Computed values

Task: estimate the PBE result for HfPd2 (I4/mmm) (+0.8% biaxial strain in the (001) plane).
Answer: density of states within about 0.2 eV of the Fermi level 0.605 states/eV per atom, mean Fermi velocity 4.198 10⁵ m/s, energy relative to the unstrained cell 1.396 meV/atom and mean in-plane stress, positive in tension 1.932 GPa

Q: What does r2SCAN give for MgAg5Cd4 (P4/mmm) (-3% biaxial strain in the (110) plane)?
A: The density of states within about 0.2 eV of the Fermi level is 0.234 states/eV per atom, the energy relative to the unstrained cell is 20.13 meV/atom and the mean in-plane stress, positive in tension is -6.164 GPa.

Task: estimate the r2SCAN result for Te (C2/m) (remark: doubtful).
Answer: density of states within about 0.2 eV of the Fermi level 0.157 states/eV per atom

Task: estimate the SCAN result for hexagonal WC (P-6m2) (+3.6% shear strain between [1-100] and [11-20]).
Answer: density of states within about 0.2 eV of the Fermi level 0.133 states/eV per atom, energy relative to the unstrained cell 9.948 meV/atom and shear stress 8.706 GPa

Q: What does PBE give for TaNbVN3 (P3m1) (-1.5% axial strain in the [0001] direction)?
A: The density of states within about 0.2 eV of the Fermi level is 0.144 states/eV per atom.

Q: What does PBE give for CaF2-type CoSi2 (+6.75% [110]/[001] shear strain)?
A: The density of states within about 0.2 eV of the Fermi level is 0.362 states/eV per atom, the mean Fermi velocity is 6.970 10⁵ m/s, the energy relative to the unstrained cell is 16.34 meV/atom and the shear stress is 5.804 GPa.

Q: What does r2SCAN give for Sr2RuNbO6 (C2/m)?
A: The density of states within about 0.2 eV of the Fermi level is 0.297 states/eV per atom, the spin polarisation near the Fermi level is -99.87 % and the largest spin moment on one atom is 0.821 μB.

Task: estimate the PBE+D3(BJ) result for Heusler AuAgZn2.
Answer: density of states within about 0.2 eV of the Fermi level 0.236 states/eV per atom and mean Fermi velocity 14.32 10⁵ m/s

Task: estimate the revTPSS result for Ag4PdNiSn2 (Pm) (under biaxial strain of -1% in the (001) plane).
Answer: density of states within about 0.2 eV of the Fermi level 0.402 states/eV per atom

Task: estimate the LDA result for Hg2AsI (P3m1).
Answer: density of states within about 0.2 eV of the Fermi level 0.316 states/eV per atom and mean Fermi velocity 6.562 10⁵ m/s

Q: What does r2SCAN give for Cr6RuIrN2 (P4/mmm)?
A: The density of states within about 0.2 eV of the Fermi level is 1.216 states/eV per atom.

Q: What does PBEsol give for Zn6Sb3As (R-3m)?
A: The density of states within about 0.2 eV of the Fermi level is 0.275 states/eV per atom.

Task: estimate the LDA result for TiPdSi4 (F222) (under an applied pressure of 20 GPa).
Answer: density of states within about 0.2 eV of the Fermi level 0.538 states/eV per atom

Task: estimate the AM05 result for δ-TaN (Fm-3m).
Answer: density of states within about 0.2 eV of the Fermi level 0.405 states/eV per atom, shear modulus (Hill average) 132.6 GPa, Young's modulus (Hill average) 354.3 GPa, elastic constant C11 793.2 GPa, elastic constant C12 144.4 GPa and elastic constant C44 65.45 GPa
In experiments on TaN (hcp), the Young's modulus is 575.6 GPa.

Task: estimate the PBE result for Ta2Nb2TiC5 (Cm) (-1.2% biaxial strain in the (010) plane).
Answer: density of states within about 0.2 eV of the Fermi level 0.311 states/eV per atom, energy relative to the unstrained cell 6.693 meV/atom and mean in-plane stress, positive in tension -8.015 GPa

Q: What does PBE give for SrCaW2S6 (P4/mmm) (remark: doubtful)?
A: The density of states within about 0.2 eV of the Fermi level is 0.335 states/eV per atom.